{"compound": "Rb2Ag2HfTe4", "space_group": "C2/m", "system": "under biaxial strain of +1% in the (001) plane", "method": "SOGGA", "energy relative to the unstrained cell [meV/atom]": 1.135, "mean in-plane stress, positive in tension [GPa]": 0.619}
{"compound": "Ag6Ge2O7", "space_group": "P21", "system": "+2% uniaxial strain along [001], other dimensions held", "method": "PET-OMAD-S (machine-learned potential)", "energy relative to the unstrained cell [meV/atom]": 1.410, "uniaxial stress, positive in tension [GPa]": 1.604}
{"compound": "Gadox (Gd2O2S)", "system": "under biaxial strain of +0.75% in the (11-20) plane", "method": "CHGNet 0.3.0 (machine-learned potential)", "energy relative to the unstrained cell [meV/atom]": 0.841, "mean in-plane stress, positive in tension [GPa]": 0.995}
{"compound": "L10 FeNi", "space_group": "P4/mmm", "system": "-2.4% uniaxial strain along [001]", "method": "PET-OMat-S (machine-learned potential)", "energy relative to the unstrained cell [meV/atom]": 3.194, "uniaxial stress, positive in tension [GPa]": -3.691}
{"compound": "SnSe", "system": "nanosheet, ε_biax = +3% in plane", "method": "WC", "energy relative to the unstrained cell [meV/atom]": 14.69, "mean in-plane stress, positive in tension [N/m]": 1.602}
{"compound": "Ta4Pt5Pd", "space_group": "P4/mmm", "system": "uniaxially strained by +4.5% along [100]", "method": "r²SCAN", "remark": "doubtful", "energy relative to the unstrained cell [meV/atom]": 24.31}
{"compound": "thortveitite-type In2Ge2O7", "system": "under biaxial strain of -1.2% in the (100) plane", "method": "vdW-DF-cx", "energy relative to the unstrained cell [meV/atom]": 1.788, "mean in-plane stress, positive in tension [GPa]": -1.916}
{"compound": "NbTiMoS6", "space_group": "P3m1", "system": "under biaxial strain of +2% in the (0001) plane", "method": "r2SCAN+D3(BJ)", "energy relative to the unstrained cell [meV/atom]": 11.43, "mean in-plane stress, positive in tension [GPa]": 4.766}
{"compound": "gamma′-TiCo3", "system": "under biaxial strain of +3% in the (110) plane", "method": "DFT-LDA", "remark": "doubtful", "energy relative to the unstrained cell [meV/atom]": 28.38, "mean in-plane stress, positive in tension [GPa]": 13.61}
{"compound": "IrRhSi2", "space_group": "P2_1/m", "system": "under biaxial strain of -0.5% in the (010) plane", "method": "GGA-PBEsol", "energy relative to the unstrained cell [meV/atom]": 0.557, "mean in-plane stress, positive in tension [GPa]": -1.460}
{"compound": "IrNi5", "space_group": "P-62m", "system": "under biaxial strain of +1.5% in the (0001) plane", "method": "DFT-LDA", "energy relative to the unstrained cell [meV/atom]": 7.172, "mean in-plane stress, positive in tension [GPa]": 6.644}
{"compound": "In3Ga4Sb4As3", "space_group": "R3m", "system": "under biaxial strain of +1.2% in the (0001) plane", "method": "r²SCAN", "energy relative to the unstrained cell [meV/atom]": 2.778, "mean in-plane stress, positive in tension [GPa]": 1.312}
{"compound": "Ba3SrMg2Si4O14", "space_group": "Cm", "system": "uniaxially strained by +3% along [010]", "method": "GGA-PBEsol", "energy relative to the unstrained cell [meV/atom]": 4.939, "uniaxial stress, positive in tension [GPa]": 3.705}
{"compound": "Mg2Cu3SbO6", "space_group": "R-3c", "system": "-2.4% (10-10) biaxial strain, out-of-plane dimension fixed", "method": "MACE-MPA-0+D3(BJ) (machine-learned potential)", "energy relative to the unstrained cell [meV/atom]": 15.26, "mean in-plane stress, positive in tension [GPa]": -9.122}
{"compound": "Ti3RuZn2", "space_group": "P4/mmm", "system": "uniaxially strained by +3% along [001]", "method": "MACE-MPA-0 (machine-learned potential)", "energy relative to the unstrained cell [meV/atom]": 4.117, "uniaxial stress, positive in tension [GPa]": 2.713}
{"compound": "Ba2ZnO3", "space_group": "Immm", "system": "uniaxially strained by +1% along [100]", "method": "rigid-ion Morse (force field)", "energy relative to the unstrained cell [meV/atom]": 0.443, "uniaxial stress, positive in tension [GPa]": 0.810}